Compound; System; Theory; Remark; Initial-state Ga 1s binding energy relative to the average for gallium in the defect-free film [eV]
amorphous phase of InGaZnO4 (270 K/ps quench); "Ga atom (neighbours O at 1.86, 1.86, 1.87, 2.16 and 2.18 Å; nearest metal In at 3.02 Å), non-defective cell, melt-quench realization 5"; r2SCAN meta-GGA; "not checked against measurements; a learned potential made the glass"; 0.31